Relaxed structures from a DFT study of atomic I adsorbed on Si-terminated C54-TiSi2(111) precovered with 10.3 CH3 per nm²

They can include metastable forms and reference structures, such as a clean host or a free molecule. Learned potentials proposed many of the starting structures, and made any amorphous part.

A slab (C14H42ISi48Ti24), relaxed in rev-vdW-DF2 with the first 30 atoms held:
129
Lattice="11.8869 0 0 -3.2621 11.4608 0 0 0 25" pbc="T T F"
Si 0.07 2.651 6
Si 6.014 2.651 6
Si 2.945 6.471 6
Si 8.889 6.471 6
Si -0.123 10.292 6
Si 5.82 10.292 6
Si 3.042 1.896 6.934
Si 8.986 1.896 6.934
Si -0.026 5.716 6.934
Si 5.917 5.716 6.934
Si 2.849 9.536 6.934
Si 8.792 9.536 6.934
Ti 5.072 0.384 7.256
Ti 11.016 0.384 7.256
Ti 2.004 4.204 7.256
Ti 7.947 4.204 7.256
Ti -1.065 8.024 7.256
Ti 4.879 8.024 7.256
Ti -0.968 3.448 8.19
Ti 4.975 3.448 8.19
Ti 1.907 7.269 8.19
Ti 7.85 7.269 8.19
Ti -1.162 11.089 8.19
Ti 4.782 11.089 8.19
Si 1.062 1.936 8.512
Si 7.005 1.936 8.512
Si 3.937 5.757 8.512
Si 9.88 5.757 8.512
Si 0.868 9.577 8.512
Si 6.812 9.577 8.512
Si 9.949 1.214 9.427
Si 6.84 5.051 9.45
Si 4.014 1.158 9.471
Si 0.912 5.021 9.456
Si -2.089 8.832 9.458
Si 3.78 8.843 9.531
Si 2.911 3.421 9.681
Si 8.854 3.476 9.699
Si -0.14 7.241 9.734
Si 8.652 11.042 9.706
Si 5.806 7.268 9.766
Si 2.776 11.074 9.775
Si -0.053 2.661 10.513
Si 5.887 2.766 10.529
Si 2.826 6.439 10.508
Si 8.793 6.493 10.468
Si -0.205 10.324 10.69
Si 5.686 10.357 10.737
Ti 7.912 1.308 10.965
Ti 7.718 8.766 10.981
Ti 1.963 1.16 11.064
Ti -1.031 4.952 11.131
Ti 4.885 5.057 11.152
Ti 1.661 8.573 11.347
Ti 10.912 0.433 11.841
Ti 5.045 0.338 11.937
Ti 1.91 4.178 11.861
Ti 7.784 4.219 11.905
Ti -1.163 8.049 11.901
Ti 4.733 8.088 11.861
Si 3.948 2.712 12.204
Si -2.367 10.248 12.225
Si 9.756 2.684 12.395
Si 8.956 6.287 12.736
Si 0.554 6.243 12.826
Si 4.391 11.071 12.764
Si 6.326 2.322 13.037
Si 0.242 2.533 13.002
Si 2.982 6.443 12.951
H 7.491 8.7 12.961
Si 6.338 6.177 13.11
C 6.56 8.14 13.291
H 5.728 8.912 13.323
H 2.542 0.604 13.383
Si 2.872 9.476 13.421
Si 0.262 9.62 13.519
H 4.302 0.713 13.798
C 3.382 0.065 13.857
H 11.23 0.115 13.938
C 3.273 3.35 13.921
H 2.327 3.955 13.93
C 8.782 10.812 13.925
H -1.605 8.054 14.047
C 9.131 3.391 14.105
H 8.198 4.008 14.081
H 9.46 0.654 14.156
C 9.477 7.301 14.238
C 5.445 11.336 14.344
H 4.029 3.983 14.392
H 6.767 8.174 14.402
H 8.36 9.95 14.468
H 3.047 2.494 14.57
H 9.893 4.017 14.582
H -2.346 11.268 14.57
H -0.616 5.118 14.686
C 0.258 5.779 14.683
H 8.66 7.857 14.724
H 5.955 10.446 14.746
H 8.89 2.553 14.774
H 3.197 0.123 14.943
C 0.281 2.365 14.94
C 3.23 6.537 14.862
C 6.2 2.162 14.969
C 6.284 5.694 14.964
H 9.89 6.612 14.984
H 5.648 4.819 15.147
H 1.1 5.196 15.073
H 4.102 7.145 15.121
H 8.076 0.25 15.161
H 6.252 1.105 15.264
H 1.155 1.781 15.26
H 11.273 1.843 15.308
H 5.223 2.538 15.298
H 7.301 5.428 15.297
H 3.37 5.544 15.306
H 2.347 6.986 15.325
C 3.165 9.557 15.317
H 0.34 3.34 15.436
H 0.062 6.587 15.392
C 0.104 9.204 15.399
H 6.971 2.716 15.518
H 5.97 6.514 15.627
H 4.219 9.36 15.563
H 0.427 8.21 15.715
H -0.963 9.313 15.661
H 2.922 10.569 15.673
H 2.553 8.854 15.884
H 0.657 9.938 15.998
I 7.165 8.942 16.852

A slab (C14H42ISi48Ti24), relaxed in rev-vdW-DF2 with the first 30 atoms held:
129
Lattice="11.8869 0 0 -3.2621 11.4608 0 0 0 25" pbc="T T F"
Si 0.07 2.651 6
Si 6.014 2.651 6
Si 2.945 6.471 6
Si 8.889 6.471 6
Si -0.123 10.292 6
Si 5.82 10.292 6
Si 3.042 1.896 6.934
Si 8.986 1.896 6.934
Si -0.026 5.716 6.934
Si 5.917 5.716 6.934
Si 2.849 9.536 6.934
Si 8.792 9.536 6.934
Ti 5.072 0.384 7.256
Ti 11.016 0.384 7.256
Ti 2.004 4.204 7.256
Ti 7.947 4.204 7.256
Ti -1.065 8.024 7.256
Ti 4.879 8.024 7.256
Ti -0.968 3.448 8.19
Ti 4.975 3.448 8.19
Ti 1.907 7.269 8.19
Ti 7.85 7.269 8.19
Ti -1.162 11.089 8.19
Ti 4.782 11.089 8.19
Si 1.062 1.936 8.512
Si 7.005 1.936 8.512
Si 3.937 5.757 8.512
Si 9.88 5.757 8.512
Si 0.868 9.577 8.512
Si 6.812 9.577 8.512
Si 4.033 1.226 9.405
Si 6.914 4.996 9.441
Si 3.785 8.811 9.43
Si -2.162 8.858 9.45
Si 9.934 1.228 9.478
Si 0.963 5.017 9.46
Si 5.767 7.246 9.641
Si 2.913 3.419 9.692
Si -0.151 7.258 9.731
Si 2.705 11.059 9.655
Si 8.631 11.126 9.712
Si 8.925 3.449 9.817
Si -0.213 10.324 10.467
Si 5.655 10.277 10.512
Si 6.06 2.767 10.571
Si -0.018 2.652 10.769
Si 2.828 6.512 10.779
Si 8.767 6.554 10.759
Ti 4.854 4.935 10.954
Ti -1.081 5.059 11.049
Ti 1.786 8.847 11.044
Ti 7.678 8.826 11.032
Ti 7.848 1.043 11.065
Ti 2.123 1.178 11.095
Ti 5.053 0.388 11.828
Ti 4.767 7.977 11.815
Ti 10.702 0.381 11.889
Ti 1.977 4.271 11.912
Ti -1.192 8.127 11.912
Si 4.06 2.731 12.113
Ti 7.995 4.145 12.061
Si 6.715 6.386 12.17
Si -2.349 10.538 12.211
Si 0.76 6.446 12.289
Si 3.658 10.213 12.418
Si 10.617 3.169 12.802
Si -0.088 10.551 12.946
H 1.737 1.556 13.014
Si 6.068 9.894 12.961
Si 6.39 2.288 13.101
C 2.428 2.429 13.22
H 9.264 8.649 13.198
Si 8.888 1.738 13.312
Si 9.784 5.922 13.274
H 3.23 7.795 13.453
H 1.782 3.262 13.609
H 4.689 6.731 13.719
H -0.284 8.446 13.701
C 0.447 7.599 13.801
C 9.261 7.71 13.825
H 11.146 0.369 13.906
C 6.876 5.517 13.923
C -3.055 11.227 13.91
H 7.478 4.565 14.045
H 2.95 2.127 14.14
H 8.189 7.692 14.06
H 1.357 8.134 14.103
H 5.86 5.211 14.192
C 3.733 7.09 14.15
C 3.02 10.581 14.203
H 2.197 11.318 14.26
H 0.949 0.409 14.397
C -0.301 3.168 14.472
Si 2.643 5.568 14.467
H 0.324 2.275 14.563
H 4.477 3.846 14.584
H 0.328 4.06 14.578
H 2.648 9.645 14.645
H 8.58 10.397 14.587
H 7.242 6.193 14.707
H 0.071 7.019 14.65
H -2.1 7.945 14.764
H 3.836 10.95 14.833
C -0.183 10.613 14.899
C 6.121 2.196 15.024
C 9.82 5.406 15.147
H 3.987 7.651 15.062
C 9.062 1.431 15.2
H 5.064 1.973 15.225
H 3.087 0.194 15.258
H 10.893 3.148 15.316
C 3.802 4.321 15.297
H 9.431 4.392 15.293
H -1.093 10.126 15.277
H 0.686 10.11 15.34
H 10.105 1.185 15.439
H 8.473 0.576 15.545
H 6.709 1.407 15.492
H 6.37 3.146 15.517
H -1.072 5.462 15.606
I 6.306 9.226 15.637
H 9.165 6.094 15.699
H 8.773 2.316 15.785
H 3.234 3.535 15.821
H 4.404 4.847 16.059
C 1.689 5.997 16.088
H 1.293 7.016 16.172
H 0.881 5.289 16.328
H 2.444 5.884 16.883

A slab (C14H42ISi48Ti24), relaxed in rev-vdW-DF2 with the first 30 atoms held:
129
Lattice="11.8869 0 0 -3.2621 11.4608 0 0 0 25" pbc="T T F"
Si 0.07 2.651 6
Si 6.014 2.651 6
Si 2.945 6.471 6
Si 8.889 6.471 6
Si -0.123 10.292 6
Si 5.82 10.292 6
Si 3.042 1.896 6.934
Si 8.986 1.896 6.934
Si -0.026 5.716 6.934
Si 5.917 5.716 6.934
Si 2.849 9.536 6.934
Si 8.792 9.536 6.934
Ti 5.072 0.384 7.256
Ti 11.016 0.384 7.256
Ti 2.004 4.204 7.256
Ti 7.947 4.204 7.256
Ti -1.065 8.024 7.256
Ti 4.879 8.024 7.256
Ti -0.968 3.448 8.19
Ti 4.975 3.448 8.19
Ti 1.907 7.269 8.19
Ti 7.85 7.269 8.19
Ti -1.162 11.089 8.19
Ti 4.782 11.089 8.19
Si 1.062 1.936 8.512
Si 7.005 1.936 8.512
Si 3.937 5.757 8.512
Si 9.88 5.757 8.512
Si 0.868 9.577 8.512
Si 6.812 9.577 8.512
Si 4.024 1.22 9.409
Si 6.918 4.993 9.444
Si 3.793 8.819 9.42
Si -2.17 8.865 9.446
Si 9.929 1.234 9.496
Si 0.958 5.011 9.457
Si 5.772 7.238 9.635
Si 2.915 3.421 9.697
Si -0.149 7.265 9.734
Si 2.71 11.061 9.664
Si 8.608 11.143 9.678
Si 8.929 3.453 9.828
Si -0.189 10.331 10.497
Si 5.667 10.296 10.531
Si 6.056 2.752 10.559
Si -0.019 2.652 10.791
Si 2.839 6.501 10.789
Si 8.767 6.566 10.763
Ti 4.861 4.923 10.963
Ti -1.083 5.071 11.047
Ti 1.795 8.825 11.017
Ti 7.655 8.829 11.049
Ti 7.871 1.055 11.078
Ti 2.121 1.175 11.11
Ti 4.78 7.976 11.787
Ti 5.054 0.355 11.862
Ti 1.971 4.261 11.919
Ti -1.177 8.106 11.919
Ti 10.746 0.354 11.967
Si -2.257 10.465 11.977
Si 4.053 2.717 12.107
Ti 7.988 4.155 12.065
Si 6.709 6.393 12.172
Si 0.781 6.451 12.268
Si 3.695 10.204 12.303
Si 10.622 3.212 12.82
Si -0.108 10.549 13.013
H 1.728 1.537 13.069
Si 6.343 2.331 13.097
Si 6.073 9.862 13.079
C 2.432 2.41 13.23
Si 8.879 1.808 13.335
Si 9.732 5.94 13.275
H 9.354 8.718 13.285
H 4.606 6.675 13.544
H 1.803 3.254 13.622
H 3.278 7.911 13.703
H -0.294 8.432 13.702
C 0.444 7.589 13.786
C 9.247 7.749 13.842
C 6.834 5.537 13.936
H 8.16 7.758 13.998
C 3.024 10.701 14.04
H 2.972 2.115 14.141
H 7.425 4.581 14.059
H 1.349 8.133 14.088
H 2.152 11.396 14.06
H 5.813 5.243 14.199
C 3.778 7.054 14.186
C -0.288 3.35 14.468
H 0.272 4.291 14.519
Si 2.613 5.582 14.476
H 0.397 2.505 14.574
H 4.418 3.851 14.615
H 0.076 6.999 14.632
H 2.696 9.795 14.569
H 3.814 11.186 14.62
I -3.225 11.351 14.583
H 7.211 6.207 14.72
H -2.153 7.914 14.816
C 6.021 2.204 15.015
C 5.927 9.503 14.977
C -0.052 10.517 14.966
H 4.228 7.392 15.13
C 8.943 1.626 15.246
H 4.958 1.975 15.171
C 9.728 5.439 15.158
H 6.593 8.663 15.236
H 4.901 9.215 15.232
H 10.93 3.301 15.329
C 3.735 4.319 15.324
H 9.397 4.409 15.317
H 0.898 10.106 15.327
H 3.111 0.081 15.357
H -0.875 9.919 15.38
H 6.59 1.413 15.499
H 9.99 1.521 15.549
H 6.247 3.148 15.531
H 8.422 0.735 15.616
H -1.184 5.57 15.646
H 6.225 10.355 15.598
H 8.516 2.504 15.749
H 9.02 6.099 15.677
H 3.151 3.53 15.825
H 4.329 4.829 16.102
C 1.672 6.079 16.09
H 1.38 7.135 16.165
H 0.788 5.461 16.307
H 2.391 5.885 16.902

A slab (C14H42ISi48Ti24), relaxed in rev-vdW-DF2 with the first 30 atoms held:
129
Lattice="11.8869 0 0 -3.2621 11.4608 0 0 0 25" pbc="T T F"
Si 0.07 2.651 6
Si 6.014 2.651 6
Si 2.945 6.471 6
Si 8.889 6.471 6
Si -0.123 10.292 6
Si 5.82 10.292 6
Si 3.042 1.896 6.934
Si 8.986 1.896 6.934
Si -0.026 5.716 6.934
Si 5.917 5.716 6.934
Si 2.849 9.536 6.934
Si 8.792 9.536 6.934
Ti 5.072 0.384 7.256
Ti 11.016 0.384 7.256
Ti 2.004 4.204 7.256
Ti 7.947 4.204 7.256
Ti -1.065 8.024 7.256
Ti 4.879 8.024 7.256
Ti -0.968 3.448 8.19
Ti 4.975 3.448 8.19
Ti 1.907 7.269 8.19
Ti 7.85 7.269 8.19
Ti -1.162 11.089 8.19
Ti 4.782 11.089 8.19
Si 1.062 1.936 8.512
Si 7.005 1.936 8.512
Si 3.937 5.757 8.512
Si 9.88 5.757 8.512
Si 0.868 9.577 8.512
Si 6.812 9.577 8.512
Si 4.011 1.145 9.434
Si 6.905 4.997 9.44
Si -2.113 8.796 9.449
Si 9.943 1.215 9.453
Si 0.909 5.022 9.482
Si 3.767 8.893 9.457
Si 2.901 3.414 9.661
Si 5.756 7.269 9.682
Si 8.659 11.033 9.686
Si 8.929 3.473 9.778
Si -0.126 7.244 9.764
Si 2.847 11.129 9.841
Si -0.069 2.612 10.496
Si 2.774 6.529 10.481
Si -0.3 10.257 10.582
Si 5.747 10.348 10.701
Si 6.002 2.736 10.752
Si 8.856 6.463 10.786
Ti 4.809 5.009 10.936
Ti 7.734 8.754 10.943
Ti 1.988 1.141 11.08
Ti 8.058 1.275 11.209
Ti 1.748 8.776 11.282
Ti -0.983 4.867 11.42
Ti 4.772 0.233 11.85
Ti 10.936 0.439 11.826
Ti 2.02 4.286 11.837
Ti 4.645 8.265 11.809
Si 6.649 6.512 11.902
Ti -1.177 8.022 11.893
Ti 7.86 4.215 11.968
Si 3.979 2.727 12.055
Si -2.36 10.242 12.186
Si 0.792 6.408 12.805
Si 9.677 2.473 12.937
Si 0.253 2.63 12.903
Si 3.38 6.305 12.851
H 2.239 0.825 13.08
H 7.355 8.76 13.1
Si 5.197 10.839 13.088
C 6.627 7.916 13.22
Si 2.965 9.855 13.327
Si 6.599 0.879 13.37
H 9.288 8.133 13.444
Si 0.07 9.768 13.386
C 3.114 0.242 13.496
H 4.058 0.884 13.511
H 5.667 8.4 13.543
Si 10.16 5.633 13.766
H 11.22 0.143 13.855
C 3.752 3.305 13.879
C -3.091 10.861 13.884
H 2.894 4.007 13.994
H 6.923 7.388 14.139
H 4.64 3.877 14.176
C 9.59 7.397 14.227
H 8.407 9.986 14.422
H -2.355 11.36 14.523
H 2.892 0.354 14.57
H 3.58 2.502 14.605
I 7.27 4.671 14.606
H 5.039 6.01 14.649
C 3.987 6.322 14.684
C 1.004 6.566 14.723
C 9.526 2.2 14.837
C 0.786 2.6 14.776
H 8.674 7.287 14.824
H 1.614 1.899 14.931
H 1.852 7.217 14.922
H -1.56 7.859 14.891
C 5.843 10.556 14.906
H 8.499 1.912 15.069
H 1.14 3.588 15.093
H 3.951 7.324 15.12
H 5.926 9.486 15.136
C 6.233 1.313 15.206
H 10.188 1.392 15.162
H 1.228 5.59 15.173
H 0.148 6.989 15.24
C 2.958 9.501 15.226
H 6.793 11.014 15.169
H 6.154 2.396 15.347
H 3.448 5.633 15.347
C -0.049 9.655 15.33
H -0.036 2.3 15.433
H 9.762 3.072 15.44
H 5.258 0.871 15.463
H 2.228 8.754 15.536
H 3.944 9.148 15.544
C -1.386 5.151 15.62
H -1.103 9.887 15.56
H 5.085 10.981 15.573
H -0.573 4.441 15.783
H 0.197 8.706 15.811
H 0.566 10.432 15.804
H 2.749 10.411 15.799
H 6.972 0.938 15.928
H 9.588 4.754 16.075
H -1.155 6.07 16.172

A slab (C14H42ISi48Ti24), relaxed in rev-vdW-DF2 with the first 30 atoms held:
129
Lattice="11.8869 0 0 -3.2621 11.4608 0 0 0 25" pbc="T T F"
Si 0.07 2.651 6
Si 6.014 2.651 6
Si 2.945 6.471 6
Si 8.889 6.471 6
Si -0.123 10.292 6
Si 5.82 10.292 6
Si 3.042 1.896 6.934
Si 8.986 1.896 6.934
Si -0.026 5.716 6.934
Si 5.917 5.716 6.934
Si 2.849 9.536 6.934
Si 8.792 9.536 6.934
Ti 5.072 0.384 7.256
Ti 11.016 0.384 7.256
Ti 2.004 4.204 7.256
Ti 7.947 4.204 7.256
Ti -1.065 8.024 7.256
Ti 4.879 8.024 7.256
Ti -0.968 3.448 8.19
Ti 4.975 3.448 8.19
Ti 1.907 7.269 8.19
Ti 7.85 7.269 8.19
Ti -1.162 11.089 8.19
Ti 4.782 11.089 8.19
Si 1.062 1.936 8.512
Si 7.005 1.936 8.512
Si 3.937 5.757 8.512
Si 9.88 5.757 8.512
Si 0.868 9.577 8.512
Si 6.812 9.577 8.512
Si 4.032 1.221 9.412
Si 3.768 8.822 9.43
Si -2.17 8.864 9.443
Si 9.94 1.235 9.482
Si 0.962 5.031 9.473
Si 6.927 5.002 9.465
Si 5.782 7.236 9.65
Si 2.915 3.415 9.668
Si -0.17 7.249 9.7
Si 2.707 11.064 9.677
Si 8.635 11.127 9.725
Si 8.951 3.459 9.827
Si 6.036 2.751 10.542
Si -0.218 10.334 10.478
Si 5.66 10.301 10.524
Si 2.836 6.494 10.692
Si -0.03 2.64 10.773
Si 8.787 6.56 10.789
Ti 7.865 1.078 11.047
Ti 4.853 4.917 11.039
Ti 7.673 8.841 11.043
Ti 2.099 1.154 11.084
Ti -1.049 5.077 11.123
Ti 1.715 8.791 11.084
Ti 1.987 4.276 11.836
Ti 4.776 8.007 11.789
Ti -1.196 8.161 11.836
Ti 5.048 0.384 11.866
Ti 10.699 0.392 11.903
Si 3.997 2.672 12.067
Ti 8.058 4.179 12.056
Si 6.743 6.424 12.177
Si -2.365 10.476 12.243
Si 3.676 10.233 12.28
Si 0.785 6.484 12.684
Si 10.68 3.141 12.855
Si 0.011 10.239 12.948
Si 6.312 2.451 13.043
Si 6.074 9.892 13.045
H 1.746 1.532 13.059
C 2.407 2.43 13.228
Si 8.858 1.802 13.315
Si 10.001 5.965 13.397
H 3.408 7.974 13.371
H 1.726 3.261 13.552
H -1.983 8.707 13.595
Si 3.211 5.479 13.666
H 5.015 7.246 13.923
H 8.387 7.902 13.906
H 5.339 0.029 13.991
H 11.199 0.337 13.961
C 6.996 5.652 13.954
C 3.91 7.197 14.005
C 9.471 7.746 13.973
C 2.964 10.805 13.976
C -3.023 11.162 13.962
H 7.572 4.687 14.063
H 2.937 2.187 14.163
H 5.988 5.372 14.293
H 1.007 0.309 14.454
C -0.263 3.087 14.546
H 3.739 11.329 14.541
H 0.381 2.206 14.607
C 0.78 7.062 14.554
H 2.662 9.924 14.565
H 8.608 10.323 14.623
H 0.345 3.984 14.728
H 7.432 6.328 14.7
H -0.095 7.669 14.812
H 1.641 7.705 14.792
C 5.957 2.549 14.941
C 6.113 9.578 14.944
C -0.064 10.446 14.871
H 3.693 7.549 15.04
H -2.117 7.775 15.031
H 4.917 2.879 15.057
H 6.617 8.616 15.138
H 3.252 0.044 15.174
C 8.882 1.494 15.215
C 9.876 5.311 15.216
H 9.486 4.292 15.273
H 0.813 6.216 15.256
H -0.992 10.02 15.278
H 6.052 1.576 15.439
H 10.912 3 15.372
C 3.279 4.807 15.45
H 5.096 9.494 15.363
H 0.779 9.926 15.355
H 9.877 1.13 15.506
H 6.596 3.27 15.47
H 6.645 10.354 15.509
H 8.16 0.749 15.567
H 2.863 3.807 15.627
H -1.051 5.349 15.747
H 8.689 2.421 15.774
H 4.311 4.832 15.837
H 9.181 5.962 15.763
H 2.724 5.534 16.069
I 2.85 8.876 17.223

A slab (C14H42Si48Ti24), relaxed in rev-vdW-DF2 with the first 30 atoms held:
128
Lattice="11.8869 0 0 -3.2621 11.4608 0 0 0 25" pbc="T T F"
Si 0.07 2.651 6
Si 6.014 2.651 6
Si 2.945 6.471 6
Si 8.889 6.471 6
Si -0.123 10.292 6
Si 5.82 10.292 6
Si 3.042 1.896 6.934
Si 8.986 1.896 6.934
Si -0.026 5.716 6.934
Si 5.917 5.716 6.934
Si 2.849 9.536 6.934
Si 8.792 9.536 6.934
Ti 5.072 0.384 7.256
Ti 11.016 0.384 7.256
Ti 2.004 4.204 7.256
Ti 7.947 4.204 7.256
Ti -1.065 8.024 7.256
Ti 4.879 8.024 7.256
Ti -0.968 3.448 8.19
Ti 4.975 3.448 8.19
Ti 1.907 7.269 8.19
Ti 7.85 7.269 8.19
Ti -1.162 11.089 8.19
Ti 4.782 11.089 8.19
Si 1.062 1.936 8.512
Si 7.005 1.936 8.512
Si 3.937 5.757 8.512
Si 9.88 5.757 8.512
Si 0.868 9.577 8.512
Si 6.812 9.577 8.512
Si 4.026 1.238 9.401
Si 6.909 4.997 9.437
Si 3.765 8.794 9.447
Si 9.922 1.233 9.48
Si 0.965 5.028 9.464
Si -2.168 8.852 9.454
Si 2.72 11.043 9.646
Si 2.908 3.426 9.695
Si 5.766 7.249 9.661
Si -0.146 7.271 9.746
Si 8.631 11.125 9.701
Si 8.92 3.459 9.834
Si 5.614 10.229 10.414
Si -0.219 10.327 10.464
Si 6.067 2.763 10.585
Si -0.01 2.669 10.772
Si 2.825 6.541 10.794
Si 8.763 6.558 10.774
Ti 4.852 4.948 10.941
Ti 7.672 8.836 11.041
Ti 7.821 0.974 11.146
Ti 2.12 1.179 11.11
Ti -1.077 5.067 11.069
Ti 1.789 8.899 11.111
Ti 5.007 0.438 11.726
Ti 4.759 8.009 11.849
Ti 10.778 0.453 11.857
Ti 1.98 4.284 11.928
Ti -1.188 8.124 11.938
Si 4.066 2.754 12.127
Ti 7.959 4.123 12.082
Si 6.699 6.381 12.185
Si -2.331 10.527 12.233
Si 0.767 6.463 12.291
Si 5.878 10.178 12.694
Si 10.631 3.178 12.822
Si 3.445 10.192 12.768
Si -0.025 10.536 12.932
H 1.749 1.532 13.029
Si 6.374 2.2 13.141
C 2.424 2.425 13.223
Si 8.908 1.734 13.318
Si 9.749 5.906 13.287
H 9.301 8.646 13.256
H 4.665 6.576 13.541
H 1.761 3.243 13.613
H 3.31 7.784 13.655
C 0.438 7.575 13.832
H -0.3 8.418 13.754
H 11.15 0.322 13.917
C 6.854 5.483 13.938
C 9.225 7.699 13.863
H 7.424 4.509 14.048
H 8.14 7.706 14.04
C -3.09 11.129 13.95
H 2.957 2.136 14.14
H 1.348 8.107 14.138
H 5.835 5.197 14.216
C 3.858 6.983 14.186
H 0.915 0.249 14.512
C -0.305 3.124 14.508
Si 2.687 5.516 14.508
H 0.322 2.229 14.573
H 8.472 10.269 14.556
H 4.469 3.734 14.682
H 0.323 4.012 14.655
H 7.254 6.129 14.73
H 0.075 6.964 14.665
C 3.275 10.15 14.708
H -2.153 7.898 14.82
C -0.094 10.652 14.877
H 2.672 9.283 15.014
C 6.13 2.078 15.061
H 4.317 7.41 15.093
H 2.787 11.042 15.11
H 3.096 0.242 15.201
C 9.087 1.271 15.177
C 9.798 5.362 15.156
H 4.255 10.031 15.194
H 5.085 1.814 15.273
H 10.876 3.074 15.341
H 9.411 4.346 15.289
H -0.953 10.104 15.294
H 0.824 10.237 15.308
H 8.498 0.375 15.409
H 10.133 1.042 15.417
C 3.787 4.233 15.372
H 6.76 1.313 15.515
H 6.35 3.033 15.561
H -1.089 5.411 15.608
H 9.15 6.039 15.728
H 8.762 2.086 15.841
H 3.182 3.464 15.882
H 4.385 4.74 16.149
C 1.738 6.025 16.113
H 1.423 7.074 16.172
H 0.864 5.392 16.334
H 2.456 5.856 16.933
